Simulation summary

the aqueous cleavage of the Si-O bond of Si(OSi(OH)3)(OH)2-OSi(OH)3 (a cluster model of SiO2) by OH⁻ (3 further explicit waters, etchant at 1 mol/L, associative path) was studied in LC-ωPBE-D3(BJ)/SMD//B3LYP-D4 (remark: this method missed its lab check), where its Gibbs energy barrier at 25 °C (largest rise from the reactants or any minimum reached first) equals 57.0 kJ/mol and its log10 of the Eyring rate per bond in s⁻¹ (25 °C, 1 mol/L of etchant) equals 2.8.
One HCl molecule in amorphous phosphosilicate with a 1:8 phosphorus-to-silicon atom ratio (represented by Si32P4O74) (bottleneck of one cell, ring = 9 Si + 1 P + 10 O, d(bottleneck center–nearest atom) = 2.23 Å in the unperturbed host, guest–host d_min = 2.14 Å for H···O) was studied in transition-state theory on r2SCAN+rVV10 (remark: not checked against measurements; the glass is a bond-switching model; for the intact gas, which may also react with the glass; uncertain by an order of magnitude or more; a real film may be far more permeable), where its log10 of the permeability in mol/(m s Pa) (that cell's, dilute gas, 200 °C) equals -26.4, its log10 of the permeability in mol/(m s Pa) (that cell's, dilute gas, 400 °C) equals -23.1 and its log10 of the permeability in mol/(m s Pa) (that cell's, dilute gas, 900 °C) equals -19.7.
Substitutional Au on the Zr site (Au(Zr)) in ordered Hf0.5Zr0.5O2 in P2_1 (chemically ordered alloy) was studied in HSE06, where its zero phonon line (hole capture at charge -2) equals 2.96 eV, its relaxation energy (hole capture at charge -2) equals 1.25 eV, its mean phonon energy (hole capture at charge -2) equals 62 meV, its lower bound on the Huang Rhys factor (hole capture at charge -2) equals 20.3, its classical barrier to nonradiative capture (hole capture at charge -2) equals 0.59 eV and its emission peak if radiative (hole capture at charge -2) equals 1.71 eV.
Within HSE06 on r2SCAN+rVV10 geometries, Ti-alloyed polar Pca2₁ ZrO2 with Ti on 6.25% of cation sites (uniform switching through the tetragonal structure, (001) film, ε_biax = -1%, one quasirandom Zr30Ti2O64 cell) (remark: not checked against measurements) is found to have a switching barrier of 38.8 meV per formula unit.
Within rev-vdW-DF2, Se on W's site in free-standing monolayer WSSe (Janus 2H) is found to have a most stable charge with Fermi level in mid gap of 0.00 e.
Within DD-PBE0 on HSE06 geometries, vanadium at a substitutional site in silicon (charge 0, spin 1/2, about D2d symmetry, nucleus: Si with 4 Si at 2.35 to 2.36 Å, 3.88 Å from the atom with the most spin, mean of 8 alike) (remark: the ground state is unsure; sensitive to the k-mesh) is found to have a net spin on the atom (in its Voronoi cell) of 0.001 electrons.
the gas-phase dissociation SiF2BrI → SiF2Br + I was studied in B2GP-PLYP-D3(BJ)//ωB97X-D3(BJ) (remark: not checked against measurements), where its bond dissociation energy at 0 K equals 3.21 eV.
Within RPBE at r2SCAN's lattice, the H-vacancy pair (H(i)–V(Si)) in quartz (silica) in P3_221 (charge -1, C1 symmetry, local vibrational mode: the highest of 3, mainly a stretch of O-H) (remark: may depend on the cell's size and k-points; rough, as the stretch pulls hard on its neighbours) is found to have a harmonic wavenumber of 2003 cm-1.
A surface N atom (bonded to 2 H and Si, and to W of the adsorbate; level with the adsorbate-free surface's top heavy atom) beside intact adsorbed WF6 on amorphous Si3N4 with NH2 and NH surface densities of 4.3 and 4.3 nm⁻², respectively (θ = 0.86 nm⁻²) was studied in r2SCAN ΔSCF on r2SCAN+rVV10 geometries (remark: its lab check passed, but had no case like this; one small patch, and a learned potential made the glass; the surface is metastable, as it has a lower form; partly dissociated, with a bond stretched by over 18%), where its core-level N 1s binding energy (from the vacuum level of the adsorbate-free surface, calibrated to one measured line) equals 403.58 eV, its core-level N 1s binding-energy shift (relative to the substrate's own line) equals 2.56 eV, its initial-state part of the N 1s shift (relative to the substrate's own line) equals 2.07 eV and its final-state (screening) part of the N 1s shift (relative to the substrate's own line) equals 0.49 eV.
Within r2SCAN + T-matrix and Boltzmann transport, interstitial Cr in cubic BAs in F-43m (neutral, 1e20 defects/cm³) (remark: this method missed its lab check) is found to have a mean phonon-defect scattering rate from the force-constant change alone (1.5 THz) of 0.35 ns⁻¹, a mean phonon-defect scattering rate from the force-constant change alone (2 THz) of 1.3 ns⁻¹, a mean phonon-defect scattering rate from the force-constant change alone (3 THz) of 15 ns⁻¹, a mean phonon-defect scattering rate from the force-constant change alone (4 THz) of 140 ns⁻¹, a mean phonon-defect scattering rate from the force-constant change alone (6 THz) of 110 ns⁻¹ and a mean phonon-defect scattering rate from the force-constant change alone (8 THz) of 87 ns⁻¹.
Within r2SCAN + harmonic transition-state theory, a C dangling bond (backed by three C, a C on a Si site of the top layer) near the interface of SiO2 on the polar faces of 4H-SiC (model 4) (0.9 Å into the 4H-SiC from interface 1, the Si face, (0001), of 4H-SiC against SiO2, total charge 0, reaction: C-H → bare C + H on a nearby anion) (remark: one path at one site in one model; only H's modes are counted, with one too many at the saddle; no tunnelling; the same calculation in HSE06 missed its lab check) is found to have a kinetic isotope effect on the forward rate, hydrogen over deuterium (at 125 °C) of 1.8 and a kinetic isotope effect on the forward rate, hydrogen over deuterium (at 400 °C) of 1.4.
Within r2SCAN ΔSCF on r2SCAN+rVV10 geometries, an Al atom (bonded to 3 C, and to N of the surface) of intact adsorbed AlMe3 on bare (10-10) face of AlN (θ = 1.08 nm⁻²) (remark: its lab check passed, but had no case like this; at best metastable, as a reacted form is lower) is found to have a core-level Al 2p3/2 binding-energy shift (relative to the substrate's own line) of 0.27 eV, an initial-state part of the Al 2p3/2 shift (relative to the substrate's own line) of -0.11 eV and a final-state (screening) part of the Al 2p3/2 shift (relative to the substrate's own line) of 0.38 eV.
The reaction Si (adatom) + Ga (top layer) → Si (top layer) + Ga (adatom) (incorporation of an adatom) on pristine (110) facet of GaP (calculated in a cell of 1.25 square nanometers) was studied in HSE06-D3(BJ)//r2SCAN+rVV10 (remark: not checked against measurements), where its incorporation energy (negative if favourable) equals -1.01 eV.
Within ωB97M-V/SMD//B3LYP-D4, the aqueous reaction of H3PO4 with B(OH)2-OSi(OH)3 (a model cluster for borosilicate glass) that breaks the B–O bond (plus 2 explicit H2O, etchant conc. 1 M, proceeding associatively) (remark: this method missed its lab check; in ωB97M-V/SMD it lies below a neighboring minimum, so is no barrier from that side) is found to have a Gibbs energy of the second transition state relative to the separated reactants (H transfer, 25 °C) of 44.0 kJ/mol.
Within rev-vdW-DF2 with HSE06 band edges, interstitial Cl in rutile TiO2 in P42/mnm (with the pure elements as reservoirs) (remark: a lower state may be missing; the guest may have taken a host atom's site; not checked against measurements) is found to have a formation energy with Fermi level in mid gap of 3.94 eV and a most stable charge with Fermi level in mid gap of -1 e.
A vacancy on the Al sublattice (V(Al)) in Pt2Al3 intermetallic in P-3m1 (Al 2d site) was studied in r2SCAN + dilute-defect thermodynamics (remark: not checked against measurements), where its effective formation energy at low temperature (stoichiometric crystal) equals 2.17 eV.
An O atom (bonded to 3 In and 1 Zn at 2.08 to 2.27 Å) in amorphous phase of In-Ga-Zn-O with 1:1:4 cation stoichiometry (non-defective cell, melt-quench realization 3) was studied in LAK on r2SCAN geometries (remark: such values missed their lab check; a learned potential made the glass; the sign means little, as η is near 1), where its quadrupole coupling C_Q of ¹⁷O equals 2.06 MHz.
Within PW6B95-D3(BJ)//ωB97X-D3(BJ), the product complex of the gas-phase ligand exchange Ti(N(CH3)2)3Cp + BH3 → TiH(N(CH3)2)2Cp + BH2N(CH3)2 (singlet) (remark: not checked against measurements) is found to have an enthalpy at 298 K relative to the separated reactants of -171.1 kJ/mol.
Within HSE06, interstitial H in a stack of monoclinic ZrO2(010) sandwiched between TiN(001) electrodes (1.9 angstrom from the electrode's outer atomic plane at interface no. 1, 9.2×10¹³ per square centimetre) (remark: one site in one model; the defect moves or rebonds away from this site; not checked against measurements) is found to have a formation energy at the electrode's Fermi level (against H2 molecules) of -0.22 eV.
Within r2SCAN molecular dynamics, one impact of a neutral 14 eV Ar atom on graphite(0001) (incident at 60° from the normal, on a line that passes 1.80 Å from C at the top and 0.95 Å from C at the top, slab at 0 K, depths below the host's highest atom, negative above it) (remark: one trajectory, not a mean) is found to have a kinetic energy of the projectile (at 1.3 fs) of 14.03 eV, a kinetic energy of the projectile (at 9.2 fs) of 14.00 eV, a kinetic energy of the projectile (at 17.1 fs) of 13.83 eV, a kinetic energy of the projectile (at 25.1 fs) of 13.29 eV, a kinetic energy of the projectile (at 33.4 fs) of 12.29 eV and a kinetic energy of the projectile (at 42 fs) of 11.08 eV.
Within transition-state theory on rev-vdW-DF2//r2SCAN+rVV10, the reaction Mo(cht)(CO)3 → Mo(cht)(CO)2* + CO* (Mo(cht)(CO)3 = tricarbonyl(cycloheptatriene)molybdenum) on pristine Ru(0001) (surface cell area 1.01 nm², p = 10 Pa) (remark: this method missed its lab check on sticking probabilities; a higher saddle may lie on the way; a lower path may exist; the adsorbed molecule has a nearly broken bond; the product can fall back, so it assumes a further step that takes 1 s) is found to have a log10 of the net rate per site in s⁻¹, ignoring competing reactions (150 °C) of -1.7, a log10 of the net rate per site in s⁻¹, ignoring competing reactions (250 °C) of -1.1, a log10 of the net rate per site in s⁻¹, ignoring competing reactions (350 °C) of -0.8 and a log10 of the net rate per site in s⁻¹, ignoring competing reactions (450 °C) of -0.5.
near-interfacial oxygen vacancy in the Al2O3/Al0.25Ga0.75N(0001) system (3.6 Å deep in a-Al2O3 on Ga-face Al0.25Ga0.75N (0001), interface 1, 3 Al neighbours) was studied in HISS (remark: one site in one model; a metastable level in HSE06; includes a wider rearrangement of the stack; not converged with the cell's size; a lower structure may be missing; the same calculation in HSE06 missed its lab check), where its transition level above valence band of Al0.25Ga0.75N (+2/+1) equals 3.68 eV.
a single Cu adatom on Cu(111) with 25% of the surface-layer atoms replaced by Au was studied in r2SCAN+rVV10 (remark: this method missed its lab check on metal adatoms; the added element's arrangement is assumed), where its adsorption energy from the free atom (negative if bound) equals -3.135 eV.
Within r2SCAN with spin–orbit coupling + Boltzmann transport with a constant mean free path, ordered Mg0.625Hg0.375 in P6_3/mcm (r²SCAN geometry) (remark: the same calculation in r2SCAN missed its lab check) is found to have an ordinary weak-field Hall coefficient at 295 K (negative if electron-like) (field along a) of 6.58 ×10⁻¹⁰ m³/C, an ordinary weak-field Hall coefficient at 295 K (negative if electron-like) (field along c) of 6.69 ×10⁻¹⁰ m³/C and an ordinary weak-field Hall coefficient at 295 K (negative if electron-like) (averaged over directions) of 6.62 ×10⁻¹⁰ m³/C.
Within scalar-relativistic r2SCAN, a pair of neutral Mn and As atoms in vacuum (lowest state identified, atoms colliding head-on, vs. initial relative kinetic energy) (remark: not checked against measurements) is found to have a distance of closest approach (at 1000 eV) of 0.544 Å and a distance of closest approach (at 3000 eV) of 0.384 Å.
Within PBE0-D3(BJ)/SMD//B3LYP-D4, splitting of Si(OH)3–CH3 (a cluster mimicking low-k organosilica) at the Si–C bond by H3PO4 under aqueous conditions (dissociative reaction path, 1 M etchant, 3 added explicit waters) (remark: this method missed its lab check; the change with temperature is unreliable) is found to have a log10 of the Eyring rate per bond in s⁻¹ (80 °C, 1 mol/L of etchant) of -12.3 and a log10 of the Eyring rate per bond in s⁻¹ (160 °C, 1 mol/L of etchant) of -9.6.
An added N atom (bonded to 1 H at 1.01 Å, 1 Al at 1.82 Å, 1 Ga at 1.98 Å and 1 In at 2.21 Å; 0.7 Å into the amorphous InGaZnO4 from the interface) at an O vacancy with added NH (charge 0; 1.2 Å into the amorphous InGaZnO4 from the interface) in a stack of amorphous Al2O3 on amorphous InGaZnO4 was studied in PBEsol ΔSCF on HSE06 geometries (remark: atoms' shifts narrowly missed their lab check; one small model of the interface), where its core-level N 1s binding energy (from the valence band maximum of amorphous InGaZnO4, calibrated to one measured line) equals 395.71 eV.
Within RPBE//rev-vdW-DF2, the reaction AlFI3* → AlFI2* + I* on Al/Ir-terminated IrAl(110) (remark: this method puts whole depositions too far uphill; a bond is so stretched that an adsorbate may be little more than its pieces) is found to have a reaction energy (each species adsorbed separately) of -0.55 eV.
Within optB86b-vdW on r2SCAN geometries, vacancy-assisted Si migration in zirconium in P6_3/mmc (substitutional on the Zr site, paired with V_Zr) (remark: not checked against measurements) is found to have a migration barrier (within the (001) plane) of 1.24 eV, a upper bound on the migration barrier (in all three dimensions) of 1.33 eV, a top of the highest hop in which the guest moves (above the lowest guest-vacancy pair) of 1.24 eV and a solute-vacancy binding energy (positive if they attract) of 0.16 eV.
Within r2SCAN+rVV10, a C atom (in C4H9S; bonded to 2 H, C and S) of reacted BuSH (split into C4H9S (on Co) and H (on Co)) on bare Co(0001) (coverage 1.19 per nm²) (remark: other products may be lower) is found to have a bond length C-H of 1.09 Å, a bond length C-C of 1.52 Å, a bond length C-S of 1.86 Å and a height above the adsorbate-free surface's top heavy atom of 3.3 Å.
the reaction H2* → 2 H* on Si-terminated CoSi2(111) precovered with 16.1 Si per nm² (1.12 nm² cell) was studied in r2SCAN+rVV10//rev-vdW-DF2 (remark: the same calculation in rev-vdW-DF2 missed its lab check on clean surfaces' barriers; the clean surface was searched harder than the layer; the clean surface's value is doubtful; it binds differently on the clean surface), where its energy of the transition state less that on the clean surface, both relative to the gas equals 0.23 eV.
VH4 → VH3 + H (gas phase) was studied in ωB97M-V//ωB97X-D3(BJ) (remark: not checked against measurements), where its bond dissociation energy at 0 K equals 1.62 eV.